Computed values

Calculations on an O vacancy with added H and F near the interface of amorphous SiO2 on amorphous InGaZnO4 (0.8 Å into the amorphous InGaZnO4 from interface 1) with r2SCAN (remark: one site in one model; a lower structure may be missing; not checked against measurements) yield a passivation energy relative to H2 and F2 molecular reservoirs (negative = exothermic), EF at midgap of amorphous InGaZnO4 of -5.23 eV and a passivation reaction energy (negative if exothermic) from HF (Fermi level at mid-gap of amorphous InGaZnO4) of -2.41 eV.